Computed values

| Formula | Case | Theory | Remark | Segregation energy from its most stable site in bulk Cu (negative if bound) (most stable site) [eV] |
|---|---|---|---|---|
| C solute at the Σ13(510)[001] symmetric tilt grain boundary of fcc Cu | 1.02 solute atoms per nm² | r²SCAN | this method missed its lab check | -1.01 |